{"formula": "hydroxylated monoclinic HfO2(-111), with 2.3 terminal OH and 2.3 bridging OH per nm²", "case": "O atom (bonded to C and Ti) of intact adsorbed Ti(OMe)4, coverage 0.76 per nm²", "xc": "r2SCAN ΔSCF on r2SCAN+rVV10 geometries", "remark": "its lab check passed, but had no case like this; a bond of the surface opens", "O 1s binding energy (referenced to the vacuum level of the adsorbate-free surface, calibrated to one measured line) [eV]": 537.48, "ΔBE(O 1s) vs. the substrate peak [eV]": 2.27, "initial-state O 1s chemical shift referenced to the substrate signal [eV]": 1.67, "core-hole screening contribution to the O 1s BE shift relative to the substrate signal [eV]": 0.60}
{"formula": "SiO2 (amorphous, dried, strained and exposed Si, free OH: 1.4/nm²)", "case": "surface O atom (bonded to Si, and to Al of the adsorbate; 0.5 Å below the adsorbate-free surface's top heavy atom) beside the adsorbed product of the step O-H* + AlMe3 → O-AlMe2* + CH4, surface coverage 0.69 nm⁻²", "xc": "PBEsol ΔSCF on r2SCAN+rVV10 geometries", "remark": "its lab check passed, but had no case like this; one small patch, and a learned potential made the glass; the surface is metastable, as it has a lower form; the product may have lower forms", "O 1s binding energy (referenced to the vacuum level of the adsorbate-free surface, calibrated to one measured line) [eV]": 536.67, "ΔBE(O 1s) vs. the substrate peak [eV]": -1.51}
{"formula": "hydroxylated α-Al2O3(1-102) surface with 4.1 terminal and 4.1 bridging OH groups per nm²", "case": "surface O atom (bonded to 2 H and Al; accepting an H bond from O, donating an H bond to O; 0.2 Å above the adsorbate-free surface's top heavy atom) beside reacted HBr (split into Br (on Al) and H (on O)), surface coverage 0.82 nm⁻²", "xc": "HSE06 ΔSCF on r2SCAN+rVV10 geometries", "remark": "its lab check passed, but had no case like this; other products may be lower", "O 1s binding energy (referenced to the vacuum level of the adsorbate-free surface, calibrated to one measured line) [eV]": 538.91, "ΔBE(O 1s) vs. the substrate peak [eV]": 3.15}